First-principles data

DFT (r2SCAN) predicts that In₃Mg₂Zn₂ (space group Cmmm, orthorhombic) has a unscreened plasma energy of free electrons of 7.61 eV, a least unscreened plasma energy over polarisations of 6.84 eV, a lowest plasmon of 11.42 eV, a plasmonic quality −ε1/ε2 at 633 nm of 1.3, a sunlight absorbed by an opaque piece of 16 % and a daylight through a 10 nm film of 13 %.